Q: What does r2SCAN give for an O atom (bonded to 1 In, 1 Ga and 1 Zn; 2.90 Å from the defect) at an O vacancy holding one H (charge +1; as H on metal; the missing O was bonded to 2 In and 1 Ga; nearest metals Ga at 1.7 Å, In at 2.1 Å, Zn at 3.3 Å, In at 3.4 Å and In at 3.6 Å) in a-InGaZnO4 at a low density of 4.75 g/cm³ (remark: not checked against measurements; a learned potential made the glass; includes a lasting rearrangement of the glass; without the cell's charged background, about 0.2 eV higher per unit of positive charge; with the core hole its sign may differ)?
A: The O 1s BE shift (initial state only) vs. mean O BE of the defect-free film is 0.04 eV and the O 1s BE shift (initial state only, same atom, defective minus pristine) is 0.19 eV.